Crystal; Case; Method; Result
the second transition state in the aqueous oxidation of the Ge-Si bond of Ge(SiH3)(OH)2-SiH3 (a cluster model of SiGe) by H2O2; "no further explicit waters, etchant at 1 mol/L, multistep oxidation; at this point: Si-O forms and Ge-O breaks"; ωB97M-V/SMD//B3LYP-D4; "Ge–Si(leaving group) Wiberg bond index 0.92; IAO charge on the central Ge atom 0.80 e; IAO-derived partial atomic charge on the Si being displaced 0.53 e"
first intermediate in the aqueous oxidation of the Ge-Si bond of Ge(OSiH3)2(SiH3)-SiH3 (a cluster model of SiGe under its native oxide) by H2O2; "3 further explicit waters, etchant at 1 mol/L, multistep oxidation; at this point: with the bond whole"; ωB97M-V/SMD//B3LYP-D4; "Ge–Si(leaving group) Wiberg bond index 0.84; IAO charge on the central Ge atom 0.77 e; IAO-derived partial atomic charge on the Si being displaced 0.60 e"
SiGe cluster model GeH(OH)₂-SiH₃ at the intermediate stage of aqueous H₃O⁺ acid hydrolysis of its Ge-Si bond; "3 further explicit waters, etchant at 1 mol/L, dissociative path; at this point: with the bond broken and nothing in its place"; ωB97M-V/SMD//B3LYP-D4; "Ge–Si(leaving group) Wiberg bond index 0.10; IAO charge on the central Ge atom 1.47 e; IAO-derived partial atomic charge on the Si being displaced 0.76 e"
second transition structure along the aqueous reaction pathway for F⁻-mediated Ge–Si scission in SiGe modeled as a Ge(SiH₃)(OH)F-SiH₃ cluster; "3 further explicit waters, etchant at 1 mol/L, associative path; at this point: Ge-O forms and Ge-Si breaks"; ωB97M-V/SMD//B3LYP-D4; "Ge–Si(leaving group) Wiberg bond index 0.12; IAO charge on the central Ge atom 1.35 e; IAO-derived partial atomic charge on the Si being displaced -0.28 e; Ge-O WBO (bond being formed) 0.11"
second TS in the Ge-Si bond-breaking reaction of the SiGe model cluster GeH(OH)₂-SiH₃ with NH₂O⁻(aq); "3 further explicit waters, etchant at 1 mol/L, associative path; at this point: Ge-Si breaks"; ωB97M-V/SMD//B3LYP-D4; "Ge–Si(leaving group) Wiberg bond index 0.22; IAO charge on the central Ge atom 1.40 e; IAO-derived partial atomic charge on the Si being displaced -0.25 e"
first transition state in the aqueous oxidation of the Ge-Si bond of Ge(OH)2-Si on an edge of a ten-atom cage cut from silicon and capped with H, as on a (100) face, with Si elsewhere (a cluster model of SiGe) by peracetic acid; "3 further explicit waters, etchant at 1 mol/L, multistep oxidation; at this point: Si-O forms"; ωB97M-V/SMD//B3LYP-D4; "Ge–Si(leaving group) Wiberg bond index 0.94; IAO charge on the central Ge atom 0.85 e; IAO-derived partial atomic charge on the Si being displaced 0.14 e"